Computed values

With r²SCAN+rVV10, we obtain for hexagonal AuSn(10-11) on top of tetragonal MoSi2(001) a work of separation of 2.05 J/m², a shortest distance across of 2.48 Å and a contact potential of 0.04 eV.

With r²SCAN+rVV10, we obtain for rhombohedral RbSmO2(10-14) on top of tetragonal InGaSb2(100) [zincblende (110)] a work of separation of 0.50 J/m², a shortest distance across of 2.11 Å and an interface dipole of -1.97 eV.

With r²SCAN+rVV10, we obtain for B1 NdS(100) on top of orthorhombic AuSn4(010) a work of separation of 1.26 J/m², a shortest distance across of 3.21 Å and a contact potential of -2.06 eV.

With r²SCAN+rVV10, we obtain for Ni(001)/CoSi(110) (FeSi structure) (remark: this method failed its lab check) a work of separation of 4.28 J/m², a work of adhesion (at most twice the metal's surface energy) of 4.28 J/m² and a contact angle of 62 degrees.